Relaxed structures from a DFT study of Fe on Al's site at the As core of the 30° Shockley partial in AlAs (F-43m)

They can include metastable forms and reference structures, such as a clean host or a free molecule. Learned potentials proposed many of the starting structures, and made any amorphous part.

The defect in the dipole's cell (Al287As288Fe, net moment 5 μB), relaxed in r2SCAN:
576
Lattice="21.4726 -19.6914 0.9582 20.3661 19.6914 -0.876 0 0 16.0645" pbc="T T T"
As 12.514 9.421 -0.377
Al 14.851 10.232 -0.254
Al 28.768 10.233 -0.314
As 17.217 6.142 -0.206
As 24.186 6.131 -0.176
Al 26.498 6.944 -0.232
Al 19.542 6.952 -0.173
As 19.515 9.41 -0.186
As 26.465 9.401 -0.234
Al 21.836 10.223 -0.181
As 14.879 12.694 -0.228
Al 17.212 13.511 -0.152
Al 24.15 13.499 -0.175
Al 24.256 3.674 -0.12
As 21.837 12.682 -0.144
As 17.278 15.97 -0.063
As 24.169 15.958 -0.094
Al 15.232 0.418 0.035
Al 22.066 0.399 0.026
Al 19.611 16.806 -0.039
As 12.986 -0.457 0.127
Al 26.908 -2.862 0.222
Al 12.996 -2.921 0.261
As 29.342 -6.95 0.382
As 10.743 -3.88 0.441
As 31.693 -3.597 0.37
Al 10.736 -6.301 0.454
Al 31.672 -6.081 0.473
As 8.399 -7.015 0.596
Al 6.1 -2.898 0.719
Al 34.048 -2.819 0.827
As 6.152 -0.425 0.864
Al 3.912 0.446 0.963
As 41.282 -0.422 1.067
Al 38.981 0.411 1.13
As 34.213 -0.375 1.226
As 4.236 2.889 1.21
Al 6.596 3.689 1.277
As 6.655 6.15 1.374
Al 34.545 3.749 1.476
As 34.585 6.199 1.51
As 32.238 3.02 1.634
Al 9 6.938 1.554
Al 11.347 10.269 1.609
As 11.44 2.824 1.667
As 13.707 6.142 1.708
Al 29.955 7.006 1.657
As 29.937 9.453 1.676
As 9.594 -0.607 1.789
Al 13.764 3.684 1.784
Al 27.723 3.681 1.827
As 20.707 6.133 1.842
As 27.662 6.142 1.77
Al 23.025 6.946 1.832
Al 16.04 6.957 1.79
As 16.023 9.416 1.767
As 22.993 9.404 1.823
Al 18.352 10.23 1.82
Al 25.307 10.217 1.783
As 25.298 12.674 1.817
As 30.08 -0.429 1.918
As 18.456 2.861 1.89
As 25.419 2.858 1.893
Al 20.775 3.676 1.902
As 18.366 12.69 1.857
Al 20.689 13.51 1.875
Al 23.059 16.806 1.942
As 23.253 -0.422 2.036
Al 25.561 0.401 2.002
As 20.741 15.97 1.962
As 16.3 -0.414 2.097
Al 11.785 0.411 2.059
Al 18.605 0.409 2.051
As 18.761 -16.817 2.208
Al 21.075 -15.986 2.17
As 21.144 -13.525 2.246
Al 21.138 -6.148 2.248
As 21.078 -3.691 2.176
Al 16.428 -2.871 2.2
Al 23.396 -2.876 2.181
Al 16.527 -12.69 2.306
Al 23.466 -12.706 2.255
As 16.531 -10.234 2.329
As 23.491 -10.245 2.281
Al 18.844 -9.421 2.283
Al 25.819 -9.43 2.325
As 18.822 -6.964 2.264
As 25.812 -6.97 2.295
Al 14.178 -6.164 2.344
As 14.125 -3.705 2.293
As 28.098 -3.689 2.27
Al 30.422 -2.83 2.306
Al 32.213 0.668 2.302
Al 28.14 -6.146 2.366
Al 9.555 -3.013 2.397
As 30.497 -10.275 2.468
Al 11.891 -9.449 2.458
As 11.875 -6.996 2.488
As 32.841 -6.944 2.513
Al 7.239 -6.207 2.615
Al 35.186 -6.157 2.728
As 7.249 -3.755 2.675
As 35.242 -3.697 2.816
Al 7.499 0.421 2.754
Al 37.596 -2.885 2.912
As 2.843 -0.421 2.98
Al 0.551 0.421 3.036
As 37.821 -0.43 3.116
Al 35.518 0.374 3.215
As 7.817 2.832 3.272
As 35.666 2.856 3.444
Al 33.431 6.997 3.537
Al 10.187 3.597 3.608
As 10.182 6.08 3.592
As 12.514 9.42 3.641
Al 31.143 3.823 3.675
As 31.102 6.257 3.662
Al 12.512 6.944 3.694
Al 28.779 10.244 3.7
As 14.943 2.858 3.831
As 28.887 2.859 3.824
As 17.212 6.134 3.812
As 24.191 6.134 3.838
Al 19.539 6.949 3.844
Al 26.502 6.956 3.782
As 19.516 9.408 3.83
As 26.471 9.414 3.781
Al 14.849 10.236 3.764
Al 21.837 10.226 3.835
As 14.87 12.701 3.791
Al 24.164 13.508 3.842
As 21.947 2.857 3.918
Al 17.276 3.676 3.881
Al 24.255 3.676 3.893
As 21.847 12.688 3.871
Al 17.204 13.512 3.868
As 24.217 15.974 3.919
As 26.688 -0.422 4.045
Al 22.092 0.402 4.033
Al 28.992 0.381 3.963
As 17.26 15.972 3.963
Al 19.591 16.804 3.983
As 19.792 -0.419 4.051
Al 15.083 0.41 4.075
As 22.223 -16.809 4.173
Al 17.601 -15.995 4.23
Al 24.552 -15.98 4.183
As 17.601 -3.696 4.204
As 24.574 -3.697 4.211
Al 19.909 -2.874 4.174
Al 26.897 -2.869 4.245
As 12.747 -0.428 4.192
As 17.669 -13.529 4.299
As 24.627 -13.52 4.267
Al 19.983 -12.706 4.262
Al 26.961 -12.705 4.331
As 20.001 -10.244 4.289
As 26.996 -10.24 4.346
Al 15.374 -9.428 4.348
Al 22.321 -9.426 4.286
As 15.351 -6.974 4.336
As 22.306 -6.967 4.264
Al 17.66 -6.152 4.273
Al 24.631 -6.154 4.289
Al 12.953 -2.883 4.293
As 13.067 -10.251 4.436
As 29.346 -6.945 4.398
As 31.708 -3.587 4.382
Al 29.332 -9.421 4.451
Al 10.687 -6.15 4.487
Al 31.677 -6.076 4.487
As 10.642 -3.66 4.496
As 8.393 -6.994 4.61
Al 6.172 -2.897 4.73
Al 34.087 -2.849 4.83
As 6.432 -0.431 4.828
Al 32.283 0.667 4.891
Al 4.093 0.416 4.95
As 41.215 -0.423 5.098
Al 38.919 0.414 5.167
As 4.266 2.873 5.217
As 34.424 -0.442 5.26
Al 6.613 3.682 5.276
As 6.663 6.145 5.379
Al 34.568 3.754 5.476
As 34.593 6.203 5.528
Al 9.004 6.94 5.564
Al 11.347 10.271 5.624
As 11.395 2.791 5.706
As 32.28 2.999 5.654
As 13.695 6.123 5.728
Al 29.949 7.015 5.687
As 29.935 9.459 5.696
Al 13.739 3.657 5.809
Al 27.714 3.685 5.816
As 27.658 6.146 5.783
Al 16.031 6.947 5.805
Al 23.027 6.945 5.846
As 16.019 9.409 5.78
As 22.992 9.402 5.839
Al 18.349 10.225 5.835
Al 25.307 10.212 5.8
As 25.294 12.668 5.838
As 18.462 2.862 5.904
As 25.411 2.858 5.906
Al 20.78 3.676 5.917
As 20.709 6.133 5.857
As 18.368 12.686 5.87
Al 20.691 13.509 5.887
Al 23.066 16.81 5.943
As 30.276 -0.363 5.961
Al 18.622 0.408 6.035
Al 25.527 0.401 6.034
As 20.748 15.97 5.968
As 16.325 -0.421 6.052
As 23.229 -0.425 6.064
As 18.745 -16.815 6.226
Al 21.063 -15.984 6.189
As 21.073 -3.693 6.198
Al 16.438 -2.877 6.203
Al 23.39 -2.878 6.2
As 21.139 -13.523 6.263
Al 16.532 -12.687 6.322
Al 23.461 -12.698 6.273
As 23.492 -10.238 6.297
Al 18.845 -9.42 6.302
Al 25.821 -9.422 6.343
As 18.82 -6.963 6.285
As 25.82 -6.959 6.311
Al 14.184 -6.172 6.345
Al 21.136 -6.149 6.267
As 14.14 -3.715 6.275
As 28.123 -3.667 6.283
Al 30.452 -2.794 6.318
Al 11.655 0.391 6.273
As 16.532 -10.232 6.35
Al 11.894 -9.458 6.445
As 11.883 -7.012 6.438
Al 28.151 -6.131 6.381
As 30.498 -10.275 6.482
As 32.838 -6.942 6.53
Al 7.236 -6.219 6.643
Al 9.534 -3.011 6.629
As 7.231 -3.772 6.728
Al 35.181 -6.155 6.755
As 35.229 -3.694 6.859
Al 37.582 -2.877 6.941
As 2.872 -0.414 6.925
Al 0.573 0.421 7.005
Al 7.367 0.442 6.967
As 37.77 -0.419 7.176
As 9.539 -0.605 7.257
Al 35.468 0.435 7.304
As 7.78 2.862 7.306
As 35.665 2.894 7.472
Al 10.165 3.613 7.637
As 10.174 6.091 7.61
Al 33.426 7.002 7.553
Al 31.121 3.759 7.666
As 31.111 6.211 7.668
Al 12.508 6.947 7.71
As 12.514 9.422 7.656
Al 28.769 10.234 7.719
As 14.965 2.86 7.843
As 28.853 2.884 7.83
As 17.217 6.143 7.827
Al 26.498 6.944 7.801
As 19.515 9.41 7.846
As 26.465 9.401 7.798
Al 14.852 10.232 7.779
As 14.879 12.695 7.805
Al 29.027 0.434 7.913
As 21.944 2.855 7.938
Al 17.286 3.688 7.893
Al 24.256 3.674 7.912
As 24.186 6.131 7.856
Al 19.543 6.952 7.859
Al 21.836 10.223 7.851
As 21.837 12.682 7.888
Al 17.212 13.511 7.881
Al 24.151 13.498 7.858
As 24.175 15.958 7.937
As 26.726 -0.412 8.032
As 17.28 15.971 7.971
Al 19.613 16.806 7.996
As 19.757 -0.416 8.077
Al 15.237 0.417 8.068
Al 22.067 0.399 8.059
As 22.229 -16.81 8.18
Al 24.559 -15.982 8.187
As 17.59 -3.69 8.225
As 24.582 -3.691 8.224
Al 19.901 -2.871 8.193
As 12.993 -0.46 8.157
Al 17.608 -15.987 8.255
As 17.671 -13.524 8.318
As 24.63 -13.523 8.274
Al 19.985 -12.703 8.281
Al 26.965 -12.715 8.341
As 20.005 -10.242 8.306
Al 22.324 -9.424 8.303
As 22.311 -6.965 8.28
Al 17.651 -6.149 8.292
Al 24.635 -6.149 8.304
Al 13.018 -2.925 8.304
Al 26.907 -2.862 8.254
As 26.997 -10.248 8.36
Al 15.364 -9.426 8.366
As 15.339 -6.968 8.356
As 29.342 -6.95 8.414
As 31.693 -3.596 8.402
As 13.049 -10.234 8.455
Al 29.33 -9.426 8.466
Al 10.745 -6.312 8.492
Al 31.671 -6.08 8.506
As 10.783 -3.901 8.489
As 8.402 -7.015 8.626
Al 6.107 -2.9 8.751
Al 34.048 -2.818 8.86
As 6.152 -0.427 8.891
Al 3.913 0.445 8.995
As 41.282 -0.422 9.101
Al 38.981 0.411 9.164
As 4.237 2.889 9.241
As 34.213 -0.375 9.258
Al 6.596 3.689 9.307
As 6.654 6.15 9.407
Al 34.545 3.749 9.508
As 34.585 6.199 9.543
Al 9 6.938 9.587
Al 11.347 10.269 9.641
As 11.439 2.82 9.697
As 32.238 3.02 9.666
As 13.707 6.141 9.74
Al 29.954 7.007 9.689
As 29.938 9.453 9.709
As 9.6 -0.621 9.79
Al 13.762 3.681 9.815
As 27.662 6.142 9.802
Al 16.039 6.956 9.822
As 16.023 9.416 9.799
Al 25.309 10.217 9.815
As 25.302 12.674 9.848
As 18.456 2.862 9.923
As 25.419 2.858 9.925
Al 20.776 3.677 9.934
Al 27.723 3.681 9.859
As 20.707 6.133 9.875
Al 23.025 6.947 9.864
As 22.994 9.405 9.855
Al 18.352 10.23 9.853
As 18.368 12.69 9.89
Al 20.691 13.51 9.908
As 30.08 -0.429 9.95
Al 25.56 0.401 10.035
As 20.749 15.971 9.997
Al 23.07 16.805 9.975
As 16.303 -0.414 10.132
As 23.254 -0.422 10.069
Al 11.786 0.404 10.086
Al 18.607 0.409 10.084
As 18.761 -16.817 10.241
Al 21.075 -15.986 10.203
As 21.078 -3.691 10.21
Al 16.441 -2.871 10.236
Al 23.396 -2.876 10.213
As 21.143 -13.525 10.279
Al 16.527 -12.69 10.339
Al 23.466 -12.706 10.288
As 23.491 -10.245 10.314
Al 18.844 -9.421 10.316
As 18.822 -6.963 10.297
As 25.811 -6.969 10.327
Al 21.138 -6.148 10.28
As 14.146 -3.709 10.327
As 28.097 -3.688 10.303
Al 30.421 -2.83 10.338
Al 32.213 0.668 10.334
As 16.531 -10.234 10.362
Al 25.818 -9.43 10.358
Al 14.182 -6.168 10.377
Al 28.14 -6.146 10.398
Al 9.58 -3.027 10.423
As 30.496 -10.275 10.5
Al 11.895 -9.455 10.494
As 11.883 -7.008 10.523
As 32.841 -6.944 10.545
Al 7.243 -6.206 10.647
As 7.264 -3.755 10.706
Al 35.185 -6.157 10.761
As 35.242 -3.697 10.848
Al 7.506 0.412 10.776
Al 37.596 -2.885 10.944
As 2.846 -0.422 11.013
As 37.82 -0.43 11.149
Al 0.553 0.42 11.069
Al 35.518 0.374 11.248
As 7.82 2.825 11.299
As 35.666 2.856 11.476
Al 10.188 3.593 11.638
As 10.182 6.077 11.623
Al 33.432 6.995 11.572
Al 31.143 3.823 11.707
As 31.102 6.257 11.694
Al 12.511 6.943 11.726
As 12.514 9.418 11.673
Al 28.78 10.247 11.732
As 17.211 6.133 11.844
Al 26.503 6.957 11.814
As 26.472 9.415 11.813
Al 14.849 10.236 11.796
As 14.87 12.701 11.823
As 14.941 2.856 11.863
As 28.887 2.859 11.856
Al 17.274 3.675 11.913
Al 24.256 3.677 11.925
As 24.192 6.135 11.87
Al 19.539 6.949 11.877
As 19.517 9.409 11.862
Al 21.839 10.227 11.868
As 21.851 12.689 11.904
Al 17.204 13.512 11.9
Al 24.169 13.51 11.873
Al 28.992 0.381 11.995
As 21.947 2.858 11.951
As 17.262 15.972 11.995
As 24.236 15.975 11.954
Al 19.593 16.804 12.014
As 19.793 -0.419 12.085
As 26.688 -0.422 12.077
Al 15.078 0.406 12.107
Al 22.092 0.403 12.066
As 22.224 -16.81 12.205
Al 24.553 -15.981 12.215
As 17.606 -3.696 12.242
As 24.574 -3.696 12.244
Al 19.913 -2.874 12.21
As 12.74 -0.433 12.222
Al 17.601 -15.994 12.263
As 17.668 -13.529 12.332
As 24.628 -13.521 12.299
Al 19.983 -12.706 12.295
As 20.001 -10.244 12.322
Al 22.321 -9.426 12.318
As 22.305 -6.967 12.297
Al 17.661 -6.152 12.307
Al 24.63 -6.153 12.322
Al 12.953 -2.892 12.314
Al 26.897 -2.869 12.278
Al 26.961 -12.707 12.364
As 26.996 -10.241 12.379
Al 15.375 -9.428 12.382
As 15.353 -6.974 12.371
As 29.346 -6.946 12.43
As 31.707 -3.588 12.414
As 13.069 -10.253 12.472
Al 29.332 -9.422 12.484
Al 10.693 -6.146 12.514
Al 31.676 -6.076 12.519
As 10.646 -3.661 12.533
As 8.397 -6.991 12.642
Al 6.201 -2.899 12.769
Al 34.086 -2.849 12.862
As 6.443 -0.431 12.859
Al 32.283 0.667 12.924
Al 4.101 0.413 12.981
As 41.216 -0.423 13.13
Al 38.919 0.414 13.199
As 4.268 2.871 13.248
As 34.423 -0.442 13.292
Al 6.615 3.676 13.305
As 6.665 6.141 13.411
Al 34.568 3.754 13.509
As 34.593 6.203 13.562
Al 9.005 6.938 13.596
As 11.391 2.784 13.738
As 32.28 2.998 13.687
Al 29.949 7.016 13.719
As 29.936 9.46 13.728
Al 11.347 10.27 13.656
Al 13.737 3.652 13.841
Al 27.714 3.685 13.849
As 13.693 6.119 13.76
As 27.658 6.146 13.815
Al 16.029 6.945 13.837
As 16.019 9.407 13.812
Al 25.31 10.215 13.832
As 18.462 2.862 13.936
As 25.411 2.858 13.938
Al 20.78 3.677 13.949
As 20.71 6.133 13.89
Al 23.028 6.946 13.879
As 22.994 9.404 13.871
Al 18.349 10.225 13.867
As 18.369 12.685 13.901
As 25.299 12.672 13.87
Al 20.692 13.509 13.918
As 30.276 -0.363 13.993
As 20.751 15.97 13.999
Al 23.071 16.809 13.972
As 16.321 -0.421 14.084
As 23.23 -0.425 14.097
Al 18.62 0.408 14.067
Al 25.528 0.401 14.066
Al 21.064 -15.984 14.221
As 21.075 -3.693 14.233
Al 16.433 -2.877 14.236
Al 23.391 -2.878 14.233
As 18.746 -16.815 14.258
As 21.139 -13.523 14.296
Al 23.461 -12.698 14.305
As 23.492 -10.238 14.329
Al 18.845 -9.42 14.335
As 18.82 -6.963 14.319
As 25.82 -6.96 14.343
Al 21.137 -6.149 14.3
As 14.135 -3.713 14.307
As 28.123 -3.667 14.315
Al 11.643 0.379 14.306
Al 16.533 -12.687 14.355
As 16.532 -10.232 14.384
Al 25.821 -9.422 14.375
Al 14.183 -6.17 14.378
Al 28.151 -6.131 14.413
Al 30.452 -2.794 14.351
As 30.498 -10.276 14.514
Al 11.893 -9.455 14.479
As 11.882 -7.007 14.471
As 32.838 -6.943 14.562
Fe 9.548 -2.982 14.623
Al 7.243 -6.21 14.676
Al 35.181 -6.155 14.787
As 7.267 -3.758 14.781
As 35.229 -3.694 14.89
Al 37.581 -2.877 14.972
As 2.875 -0.415 14.956
Al 0.575 0.421 15.036
Al 7.373 0.438 15.005
As 37.77 -0.419 15.208
As 9.535 -0.629 15.328
Al 35.468 0.434 15.336
As 7.781 2.86 15.339
As 35.665 2.893 15.505
As 10.174 6.089 15.642
Al 33.426 7.003 15.586
Al 10.166 3.611 15.67
Al 31.121 3.759 15.698
As 31.111 6.211 15.7
Al 12.508 6.946 15.742
Al 29.028 0.434 15.946
As 14.964 2.861 15.876
As 28.854 2.884 15.862
Al 17.285 3.688 15.925
As 21.944 2.855 15.97
As 19.756 -0.416 16.108
As 26.726 -0.412 16.064
As 22.23 -16.81 16.211
Al 24.561 -15.983 16.218
Al 19.898 -2.871 16.226
Al 17.608 -15.988 16.287
As 24.63 -13.523 16.306
Al 19.985 -12.703 16.313
As 20.005 -10.242 16.338
Al 22.325 -9.424 16.336
As 22.311 -6.965 16.313
Al 17.649 -6.148 16.325
Al 24.635 -6.149 16.336
As 17.586 -3.69 16.259
As 24.583 -3.691 16.257
As 17.671 -13.524 16.351
Al 26.966 -12.717 16.372
As 26.997 -10.249 16.392
Al 15.363 -9.424 16.399
As 15.336 -6.966 16.389
As 13.049 -10.231 16.488
Al 29.331 -9.427 16.498
